DFT results

* HfMoC2 (hafnium molybdenum carbide) (space group R3m, No. 160), Ni in an interstitial position: DFT (r2SCAN) binding energy of one added Ni atom -2.60 eV, volume that one added Ni atom takes up 10.9 Å³, change of the cell's net moment with one Ni atom added 0.00 μB